Calculated properties

orthorhombic Mg4STe3 (Pmm2) by hybrid DFT (HSE06) → calculated least direct gap 2.73 eV, calculated band gap with spin-orbit coupling 2.55 eV